- product complex of the gas-phase ligand exchange Rh(cod)Cp + AlH3 → RhH(cod) + AlH2Cp, singlet; cod: 1,5-cyclooctadiene: PW6B95-D3(BJ)//ωB97X-D3(BJ) (remark: not checked against measurements) H_rel (298 K, separated reactants as zero) -93.6 kJ mol⁻¹
- the reactant complex of the gas-phase reaction HfCl4 + cyclo[OSiH2OSiH2OSiH2] → Hf(OSiH2OSiH2OSiH2Cl)Cl3, singlet; second reactant: a molecular model of a siloxane ring of three Si; surface modeled: silica: PW6B95-D3(BJ)//ωB97X-D3(BJ) (remark: not checked against measurements) H_rel (298 K, separated reactants as zero) -50.0 kJ mol⁻¹
- gas-phase MoF5 + SiH3 abstraction product complex before separation into MoF4 and SiH3F, triplet state: PW6B95-D3(BJ)//ωB97X-D3(BJ) (remark: not checked against measurements) H_rel (298 K, separated reactants as zero) -284.7 kJ mol⁻¹
- product complex of the gas-phase protolysis Ir(C2H4)2Cp + N2H4 → Ir(NH2NH)(C2H4)2 + CpH, spin multiplicity 1: ωB97M-V//ωB97X-D3(BJ) (remark: not checked against measurements) H_rel (298 K, separated reactants as zero) 62.3 kJ mol⁻¹
- product complex (PC) for the ligand exchange Nb(CH3)3Cl2(g) + AlCl3(g) → Nb(CH3)2Cl3(g) + Al(CH3)Cl2(g), spin multiplicity 1: PW6B95-D3(BJ)//ωB97X-D3(BJ) (remark: not checked against measurements) H_rel (298 K, separated reactants as zero) -66.8 kJ mol⁻¹
- reactant complex of the gas-phase reaction HfCp2Cl2 + SiF(OH)(OSiH3)2 → Hf(OSiF(OSiH3)2)Cp2Cl + HCl, singlet; second reactant: a molecular model of a silanol beside a fluoride; surface modeled: silica: ωB97M-V//ωB97X-D3(BJ) (remark: not checked against measurements) H_rel (298 K, separated reactants as zero) -43.7 kJ mol⁻¹
- product complex of the gas-phase protolysis Rh(Me-amd)(CO)2 + CH3OH → Rh(CH3O)(CO)2 + HMe-amd, singlet; HMe-amd: N,N'-dimethylacetamidine, Me-amd: N,N'-dimethylacetamidinate: PBE0-D3(BJ)//ωB97X-D3(BJ) (remark: not checked against measurements) H_rel (298 K, separated reactants as zero) -43.5 kJ mol⁻¹
- reactant complex of the gas-phase reaction Mo(MeCp)(CO)(NO) + Si(OH)2(OSiH3)2 → MoH(OSi(OH)(OSiH3)2)(MeCp)(CO)(NO), singlet; second reactant: a molecular model of a geminal silanol; surface modeled: silica: ωB97M-V//ωB97X-D3(BJ) (remark: not checked against measurements) H_rel (298 K, separated reactants as zero) -160.6 kJ mol⁻¹
- intermediate of the gas-phase reaction Al(CH3CH(CH3)O)(CH3)2 + HOSiH2OSiH2OH → Al(OSiH2OSiH2OH)(CH3CH(CH3)O)(CH3) + CH4, singlet, whose only reacting bonds are the old H-O and the new Al-O and the new H-C; path: direct proton transfer from the second OH; second reactant: a molecular model of a pair of neighbouring silanols; surface modeled: silica: PW6B95-D3(BJ)//ωB97X-D3(BJ) (remark: not checked against measurements) H_rel (298 K, separated reactants as zero) -243.7 kJ mol⁻¹
- encounter complex of CuCl and H2O en route to the oxidative-addition product CuH(OH)Cl in the gas phase, spin multiplicity 1: ωB97M-V//ωB97X-D3(BJ) (remark: not checked against measurements) H_rel (298 K, separated reactants as zero) -105.5 kJ mol⁻¹
- product complex (PC) for the ligand exchange HfF4(g) + AlH(CH3)2(g) → HfHF3(g) + Al(CH3)2F(g), spin multiplicity 1: ωB97M-V//ωB97X-D3(BJ) (remark: not checked against measurements) H_rel (298 K, separated reactants as zero) -132.0 kJ mol⁻¹
- the reactant complex of the gas-phase reaction MoCl5 + B(OH)(OSiH3)2 → Mo(OB(OSiH3)2)Cl4 + HCl, doublet; second reactant: a molecular model of boron's hydroxyl; surface modeled: silica: ωB97M-V//ωB97X-D3(BJ) (remark: not checked against measurements) H_rel (298 K, separated reactants as zero) -45.9 kJ mol⁻¹
- product complex (PC) for the ligand exchange ZrF4(g) + Al(C2H5)3(g) → Zr(C2H5)F3(g) + Al(C2H5)2F(g), spin multiplicity 1: ωB97M-V//ωB97X-D3(BJ) (remark: not checked against measurements) H_rel (298 K, separated reactants as zero) -135.7 kJ mol⁻¹
- the reactant complex of the gas-phase reaction MoOF4 + HOSiH2OSiH2OH → Mo(OSiH2OSiH2OH)(OH)F4, singlet; second reactant: a molecular model of a pair of neighbouring silanols; surface modeled: silica: ωB97M-V//ωB97X-D3(BJ) (remark: not checked against measurements) H_rel (298 K, separated reactants as zero) -79.1 kJ mol⁻¹
- reactant complex of the gas-phase reaction Ru(C2H5)Cp(CO)2 + SiF(OSiH3)3 → RuCpF(CO)2 + Si(OSiH3)3(CH2CH3), singlet; second reactant: a molecular model of a fluoride; surface modeled: silica: PW6B95-D3(BJ)//ωB97X-D3(BJ) (remark: not checked against measurements) H_rel (298 K, separated reactants as zero) -28.3 kJ mol⁻¹
- the reactant complex of the gas-phase oxidative addition Ir(C2H4)Cp + NH3 → IrH(C2H4)(NH2)Cp, singlet: PW6B95-D3(BJ)//ωB97X-D3(BJ) (remark: not checked against measurements) H_rel (298 K, separated reactants as zero) -111.9 kJ mol⁻¹